Computed values

Formula, Symmetry, System, Functional, Remark, Result
amorphous In-Zn oxide (In:Zn = 1:2), -, "O atom (of a hydroxyl; neighbours Zn at 2.04 Å (which has 4 O), In at 2.16 Å (6 O), Zn at 2.20 Å (5 O); H at 0.974 Å; 0.97 Å from the defect) at interstitial H (charge +1; as a hydroxyl; nearest metals Zn at 2.4 Å, Zn at 2.5 Å, Zn at 2.5 Å, In at 2.6 Å and Zn at 2.6 Å)", HSE06 on r2SCAN geometries, such values missed their lab check; a learned potential made the glass, C_Q(¹⁷O) -5.60 MHz; EFG tensor asymmetry 0.32
cubic HfN, Fm-3m, V substituting for Hf at the cation-centred (111) coherent twin boundary, r²SCAN, not checked against measurements, "segregation energy at the site closest to the fault plane (negative = bound) 0.990 eV; minimum segregation energy among sites near the fault, negative if attractive 0.047 eV; Δγ per 1% of sites (dilute random solution estimate) 16.8 mJ/m²"
trigonal Pd2Al3, P-3m1, "freestanding nanowire (growth direction [2-1-10], diameter 0.58 nm), 7 atoms per unit cell, composition Al4Pd3", PBEsol on rescaled r2SCAN geometries, not checked against measurements, "E − E_bulk per atom (0 K, μ of excess atoms set to that of metallic Pd) 1.159 eV/atom; surface energy per nominal area at 0 K (excess atoms referenced to Pd metal) 1.70 J m⁻²"
Ir, Fm-3m, "cleavage through a sheet of interstitial H in the (111) plane, 31.27 H per nm² or 2 per primitive cell of the plane, neutral cell, cut between atomic planes 2.22 Å apart", PBEsol on rescaled r2SCAN geometries, not checked against measurements; the guests by themselves already part the crystal, relaxed work of separation W_sep (both surfaces combined) -0.187 J m⁻²